formula & symmetry & functional & volume [Å3/atom] \\
\hline
Ho$_2$CoPa$_4$O$_{14}$ (holmium cobalt protactinium oxide) & C2/m & r²SCAN+U & 13 \\
Zr3Fe3Ga2Si & P-62m & DFT (PBE) & 16 \\
Cs3FeO3 & P63/m & r²SCAN+rVV10 & 26 \\
CsCuF3 & I4/mcm & DFT (r2SCAN) & 16 \\